We ran ωB97M-V//ωB97X-D3(BJ) on the NbI$_2$ + I⁻ channel of DEA to gaseous NbI$_3$ (remark: not checked against measurements) and found that its thermochemical onset at 0 K is -0.10 eV.
We ran r2SCAN-D4//ωB97X-D3(BJ) on the gas-phase dissociative ionization e⁻ + AlMe2(nBu) → AlMe2 + nBu⁺ (rearranged) + 2 e⁻ (remark: not checked against measurements) and found that its thermochemical onset at 0 K is 10.15 eV.
When the gas-phase dissociative ionization e⁻ + CuCp(CNMe) → CuCp⁺ + CNMe + 2 e⁻ (CNMe: methyl isocyanide) is calculated with ωB97M-V//ωB97X-D3(BJ) (remark: not checked against measurements), the thermochemical onset at 0 K is 9.52 eV.
When the IrH$_2$ + Cl⁻ channel of DEA to gaseous IrH$_2$Cl is calculated with r2SCAN-D4//ωB97X-D3(BJ) (remark: not checked against measurements), the thermochemical onset at 0 K is -0.03 eV.
We ran CCSD(T)//ωB97X-D3(BJ) on the gas-phase ion-pair formation e⁻ + ZnMeCl → ZnCl⁻ + CH3⁺ + e⁻ (remark: not checked against measurements) and found that its thermochemical onset at 0 K is 10.96 eV.
We ran B2GP-PLYP-D3(BJ)//ωB97X-D3(BJ) on the gas-phase dissociative ionization e⁻ + Al(MeCp)Me → AlMe⁺ + MeCp + 2 e⁻ (remark: not checked against measurements) and found that its thermochemical onset at 0 K is 9.63 eV.
We ran r2SCAN-D4//ωB97X-D3(BJ) on dissociative electron attachment to gas-phase Mo(O)H$_2$ yielding MoH$_2$⁻ + O (remark: not checked against measurements) and found that its thermochemical onset at 0 K is 5.48 eV.
We ran r2SCAN-D4//ωB97X-D3(BJ) on the gas-phase dissociative ionization e⁻ + SiClBr2I → SiClBrI⁺ + Br + 2 e⁻ (remark: not checked against measurements) and found that its thermochemical onset at 0 K is 11.27 eV.
We ran ωB97M-V//ωB97X-D3(BJ) on the gas-phase dissociative ionization e⁻ + Sn(tBu)(NMe2)3 → Sn(NMe2)3⁺ + tBu + 2 e⁻ (remark: not checked against measurements) and found that its thermochemical onset at 0 K is 8.57 eV.
We ran ωB97M-V//ωB97X-D3(BJ) on the reaction La(SiH$_3$)Cl$_2$(g) + e⁻ → LaCl$_2$⁻(g) + SiH$_3$(g) (remark: not checked against measurements) and found that its thermochemical onset at 0 K is 1.17 eV.
When the gas-phase dissociative electron attachment e⁻ + NbFCl3 → NbCl3 + F⁻ is calculated with CCSD(T)//ωB97X-D3(BJ) (remark: not checked against measurements), the thermochemical onset at 0 K is 2.23 eV.
When the gas-phase dissociative ionization e⁻ + Ru(allyl)Br(CO)2 → Ru(allyl)Br(CO) + CO⁺ + 2 e⁻ is calculated with B2GP-PLYP-D3(BJ)//ωB97X-D3(BJ) (remark: not checked against measurements), the thermochemical onset at 0 K is 15.24 eV.
We ran CCSD(T)//ωB97X-D3(BJ) on the gas-phase ion-pair formation e⁻ + Nb(SH) → Nb⁺ + SH⁻ + e⁻ (remark: not checked against measurements; an atom's spin-orbit lowering may be too small) and found that its thermochemical onset at 0 K is 8.08 eV.
We ran PBE0-D3(BJ)//ωB97X-D3(BJ) on the ionizing electron–Fe(C$_4$H$_6$)(CO)$_2$ collision in the gas phase that yields the Fe(C$_4$H$_6$)(CO) cation, a neutral CO fragment and 2 free electrons (ligand: butadiene) (remark: not checked against measurements; a ground state's spin is unsure) and found that its thermochemical onset at 0 K is 7.77 eV.
When the ScH + H⁺ + 2e⁻ channel in the electron ionization of gas-phase ScH$_2$ is calculated with CCSD(T)//ωB97X-D3(BJ) (remark: not checked against measurements; a ground state's spin is unsure), the thermochemical onset at 0 K is 16.28 eV.
We ran ωB97M-V//ωB97X-D3(BJ) on the gas-phase dissociative ionization e⁻ + Si2Br6 → SiBr3SiBr2 + Br⁺ + 2 e⁻ (parent molecule: hexabromodisilane) (remark: not checked against measurements) and found that its thermochemical onset at 0 K is 15.46 eV.
We ran PBE0-D3(BJ)//ωB97X-D3(BJ) on the gas-phase dissociative electron attachment e⁻ + CuBr2 → CuBr + Br⁻ (remark: not checked against measurements; the double hybrid and the other functionals disagree) and found that its thermochemical onset at 0 K is -0.94 eV.
When the ionizing electron–Ni(CO)$_3$(PH$_3$) collision in the gas phase that yields the Ni(CO)$_3$ cation, a neutral PH$_3$ fragment and 2 free electrons is calculated with ωB97M-V//ωB97X-D3(BJ) (remark: not checked against measurements; far from the other functionals; the double hybrid and the other functionals disagree), the thermochemical onset at 0 K is 8.42 eV.
We ran r2SCAN-D4//ωB97X-D3(BJ) on the gas-phase dissociative ionization e⁻ + B(OiPr)3 → B(OiPr)2 + OiPr⁺ (rearranged) + 2 e⁻ (remark: not checked against measurements) and found that its thermochemical onset at 0 K is 11.17 eV.
When the gas-phase dissociative electron attachment e⁻ + 2-C5F8 → CF3CF2CCCF2 + F⁻ (parent molecule: octafluoro-2-pentyne) is calculated with r2SCAN-D4//ωB97X-D3(BJ) (remark: not checked against measurements), the thermochemical onset at 0 K is 1.32 eV.
We ran r2SCAN-D4//ωB97X-D3(BJ) on ion-pair production in the gas phase (e + POBr$_2$ → PBr$_2$⁺ + O⁻ + e) (remark: not checked against measurements) and found that its thermochemical onset at 0 K is 12.00 eV.
We ran CCSD(T)//ωB97X-D3(BJ) on formation of the C$_2$H$_4$⁺ fragment ion via e⁻ + Cu(C$_2$H$_4$) → Cu + C$_2$H$_4$⁺ + 2e⁻ in the gas phase (remark: not checked against measurements) and found that its thermochemical onset at 0 K is 10.74 eV.
When the gas-phase ion-pair formation e⁻ + InMe2(O2CH) → InMe(O2CH)⁺ + CH3⁻ + e⁻ is calculated with ωB97M-V//ωB97X-D3(BJ) (remark: not checked against measurements), the thermochemical onset at 0 K is 9.50 eV.
We ran ωB97M-V//ωB97X-D3(BJ) on dissociative electron attachment to gas-phase SiF$_3$Cl yielding SiF$_2$Cl⁻ + F (remark: not checked against measurements) and found that its thermochemical onset at 0 K is 4.14 eV.
We ran B2GP-PLYP-D3(BJ)//ωB97X-D3(BJ) on the gas-phase dissociative electron attachment e⁻ + EtCHO → CH3CHCHO⁻ + H (parent molecule: propanal) (remark: not checked against measurements) and found that its thermochemical onset at 0 K is 2.18 eV.
When dissociative electron capture by Mg(OH)$_2$ in the gas phase giving Mg(OH) + OH⁻ is calculated with CCSD(T)//ωB97X-D3(BJ) (remark: not checked against measurements), the thermochemical onset at 0 K is 2.96 eV.
We ran B2GP-PLYP-D3(BJ)//ωB97X-D3(BJ) on the gas-phase dissociative electron attachment e⁻ + Co(EtCp) → Co + EtCp⁻ (remark: not checked against measurements) and found that its thermochemical onset at 0 K is 1.14 eV.
We ran ωB97M-V//ωB97X-D3(BJ) on the gas-phase ion-pair formation e⁻ + MnO(OH) → MnO⁺ + OH⁻ + e⁻ (remark: not checked against measurements; spin-contaminated) and found that its thermochemical onset at 0 K is 10.53 eV.
When Se(SiH$_3$)⁺ formation from gas-phase SeH(SiH$_3$) (e⁻ + SeH(SiH$_3$) → Se(SiH$_3$)⁺ + H + 2e⁻) is calculated with B2GP-PLYP-D3(BJ)//ωB97X-D3(BJ) (remark: not checked against measurements), the thermochemical onset at 0 K is 12.21 eV.
We ran B2GP-PLYP-D3(BJ)//ωB97X-D3(BJ) on the gas-phase ion-pair formation e⁻ + Ti(iPr)(OMe)3 → Ti(OMe)3⁺ + iPr⁻ + e⁻ (remark: not checked against measurements) and found that its thermochemical onset at 0 K is 8.99 eV.
When ion-pair production in the gas phase (e + IrF$_4$ → IrF$_3$⁺ + F⁻ + e) is calculated with r2SCAN-D4//ωB97X-D3(BJ) (remark: not checked against measurements; includes a large, rough spin-orbit shift; a ground state's spin is unsure), the thermochemical onset at 0 K is 11.63 eV.
When the reaction HfF$_2$(OH)$_2$(g) + e⁻ → HfF$_2$(OH)⁻(g) + OH(g) is calculated with CCSD(T)//ωB97X-D3(BJ) (remark: not checked against measurements), the thermochemical onset at 0 K is 4.73 eV.